First-principles data

180° (100) wall between ferroelectric domains of Pca21 orthorhombic HfO2, with the tetragonal pattern reversed and the polar layers in register, at +1% biaxial strain across the polar axis by r²SCAN (remark: not checked against measurements) -> domain-wall energy 334.9 mJ/m², coherent wall-motion barrier per step with O passing through the cation plane 22.2 mJ/m², ΔP across the wall, with O crossing the cation plane 141.5 μC/cm2
low-density a-InGaZnO4 model with ρ = 5.53 g·cm⁻³, O atom (bonded to 1 Ga and 2 Zn at 1.83 to 2.00 Å), defect-free, quenched sample 7 by r2SCAN with semicore states (remark: such values missed their lab check; a learned potential made the glass) -> ¹⁷O quadrupole coupling constant (C_Q) -3.68 MHz
clean molybdenum (110) surface, reaction MoCl5 → MoCl4* + Cl* at a full inhibitor layer of trichloro(propyl)silane (bound by Si(nPr)Cl3 → SiC3H7* + 3 Cl*; 2.0 per nm²), less one molecule per cell,, 1.54 nm² cell by r2SCAN+rVV10 (remark: not checked against measurements; the inhibitors move aside, over an unknown barrier; the reference layer relaxed to a lower form) -> energy change of reaction from isolated reactants to adsorbed products -5.78 eV
substitutional nitrogen impurity (N_O) in amorphous In-Ga-Zn-O of composition In:Ga:Zn = 3:1:1, at an O site originally bonded to Zn at 2.00 Å, Zn at 2.06 Å, In at 2.12 Å, In at 2.21 Å by HISS (remark: a learned potential made the glass; not checked against measurements, and a related check on crystals missed; one site in one model) -> E_c − ε(-/+) 1.00 eV, ε(-/+) − E_v 2.01 eV
clean copper (111) surface, reaction Mo(MeCp)(CO)2(NO) → C8H6MoNO3* + H* (by C-H scission; Mo(MeCp)(CO)2(NO) = dicarbonyl(methylcyclopentadienyl)(nitrosyl)molybdenum), 0.88 nm² cell by r2SCAN+rVV10 (remark: this method missed its lab check on barriers; a lower path may exist) -> activation barrier from the adsorbed state 1.54 eV, transition-state level, with the zero of energy at the separated reactants 0.26 eV
germanium (Ge), V(Ge)–V(Ge), at the measured lattice, charge -2, spin 1, about C2h symmetry, nucleus: Ge with 4 Ge at 2.45 to 2.46 Å, 6.19 Å from the atom with the most spin, mean of 4 alike by HSE (remark: the ground state is unsure; probably depends on the cell's size; the isotropic part lacks core polarization) -> isotropic hyperfine coupling A_iso of the ⁷³Ge nucleus -5.69 MHz, ⁷³Ge anisotropic hf coupling A_aniso (A∥ = A_iso + 2A_aniso) -0.49 MHz
clean ruthenium (0001) surface, reaction AlMe2(OiPr) → AlMe(OiPr)* + Me* (AlMe2(OiPr) = isopropoxodimethylaluminium) at a full inhibitor layer of butanethiol (bound by BuSH → C4H9S* + ½ H2; 5.7 per nm²), less one molecule per cell,, 1.57 nm² cell by optB88-vdW//r2SCAN+rVV10 (remark: not checked against measurements; the top may be a constrained point on the way into the layer) -> transition-state level, with the zero of energy at the separated reactants -0.52 eV
tetragonal tantalum monophosphide (TaP) in I4_1md, tetragonal, free-standing (100) slab, 0.5 nm thick,, 3 atomic layers by RPBE on rescaled r2SCAN geometries (remark: not checked against measurements) -> energy ΔE above the bulk crystalline phase (T = 0 K) 1.024 eV atom⁻¹, effective surface energy γ_eff at 0 K (excess energy per nominal area) 2.56 J m⁻²
gaseous MoO2HCl, name: chlorohydridodioxomolybdenum by ωB97X-D3(BJ) -> oxygen–molybdenum–oxygen angle 108 deg
amorphous porous organosilicate (SiCOH) with a 2:3 molar ratio of methyl groups to silicon (Si27C18O45H54 structural model), reaction Si-O + HBr → Si-Br + H-O of one molecule with one Si-O bond, at one 1.62 Å bond picked as typical, with the attacked Si bonded to 3 O and 1 C, and the leaving O to 2 Si at an angle of 141° to the bond, at the transition state by r2SCAN+rVV10 (remark: the glass is a bond-switching model) -> net Bader charge of the silicon atom under attack 2.99 e, Bader charge of the leaving oxygen -1.54 e, QTAIM charge of the molecule's Br atom -0.67 e, Bader effective charge of the H atom that undergoes transfer 0.66 e
hydroxylated α-cristobalite SiO2(101) with 4.9 single silanols per nm², reaction O-WF5* + AlHMe2 → O-WHF4* + AlMe2F (ligand swap with a co-reactant; following O-H* + WF6 → O-WF5* + HF; the grafted W is bonded to one O of the surface), 1.63 nm² cell by transition-state theory on rev-vdW-DF2//r2SCAN+rVV10 (remark: not checked against measurements; the products lie above the transition state) -> log10 of the gas-surface reaction rate in s⁻¹ per free site at a reactant gas pressure of 1 Torr and 200 °C 4.2, log10 of the gas-surface reaction rate in s⁻¹ per free site at a reactant gas pressure of 1 Torr and 300 °C 3.3, log10 of the gas-surface reaction rate in s⁻¹ per free site at a reactant gas pressure of 1 Torr and 400 °C 2.7, log₁₀ of the first-order rate constant for reaction from the adsorbed state, in s⁻¹, at 100 °C 3.6, log₁₀ of the first-order rate constant for reaction from the adsorbed state, in s⁻¹, at 200 °C 5.4, log₁₀ of the first-order rate constant for reaction from the adsorbed state, in s⁻¹, at 300 °C 6.6
amorphous Si3N4 with 4.3 NH2 and 4.3 NH per nm², reaction [C2H3O2]* + HfCp2Cl2 → Cl* + [C2H3O2]Hf(C5H5)2Cl (HfCp2Cl2 = dichlorobis(cyclopentadienyl)hafnium) at a full inhibitor layer of acetic acid (bound by AcOH + NH2* → C2H3O2* + NH3; 4.3 per nm²), less one molecule per cell,, 1.16 nm² cell, gas at 10 Pa by transition-state theory on optB88-vdW//r2SCAN+rVV10 (remark: not checked against measurements; its edge-sharing tetrahedra may be unusually reactive; one patch of a glass that a learned potential made; the slab has a lower form; with estimated vibrations) -> log₁₀ of the net reaction rate per surface site (s⁻¹) at 150 °C, side reactions ignored -18.5, log₁₀ of the net reaction rate per surface site (s⁻¹) at 250 °C, side reactions ignored -15.2, log₁₀ of the net reaction rate per surface site (s⁻¹) at 350 °C, side reactions ignored -13.1
hexagonal molybdenum monophosphide (MoP) in P-6m2, hexagonal, (0001) slab, WC-type structure, 15.9 Å slab, with a stepped cut in a cell of 3.24 × 5.60 Å, for the outermost P atom by r²SCAN -> q_Bader -0.56 e, shortest P-Mo interatomic distance 2.394 Å
MoO2HCl → MoO2H + Cl (gas phase) by r2SCAN-D4//ωB97X-D3(BJ) (remark: not checked against measurements) -> bond dissociation energy D_0 4.59 eV
Ir(111) with a quarter monolayer of O adsorbed at fcc hollows in a (2×2) pattern, Si atom (bonded to 4 C) of intact adsorbed SiMe4, coverage 0.98 per nm² by r2SCAN on r2SCAN+rVV10 geometries -> Bader charge on Si in the ground state 2.78 e, Si Bader charge (core-hole state, incl. hole charge) 1.80 e, increase in the adsorbate's Bader electron population with the core hole (an overestimate of the charge transfer) 0.30
gas-phase dissociative ionization e⁻ + Cu(allyl)2 → Cu(allyl) + allyl⁺ + 2 e⁻ by ωB97M-V//ωB97X-D3(BJ) (remark: not checked against measurements) -> thermochemical threshold at 0 K 9.40 eV